First-principles data

* Al4Ga3InN8 in Cm: HSE06 (remark: doubtful: it includes the strain energy of another functional's geometry) energy of mixing ΔE_mix (reference states: AlGaN2 and AlInN2, both in space group P3m1) 10.45 meV/atom
* Al2GaInN4 in Cm: SevenNet-l3i5+D3(BJ) (machine-learned potential) energy of mixing ΔE_mix (reference states: AlGaN2 and AlInN2, both in space group P3m1) 4.160 meV/atom
* Al4GaIn3N8 in Cm: r2SCAN energy of mixing ΔE_mix (reference states: AlGaN2 and AlInN2, both in space group P3m1) 9.973 meV/atom